Computed values

Calculations on a neutral missing hafnium atom (site 1 of 2) in ordered HfGe0.5Si0.5O4 (space group I-4m2, #119) (36-atom cell, from the pure elements) with MACE-MPA-0+D3(BJ) (machine-learned potential) yield a defect formation energy of 18.11 eV.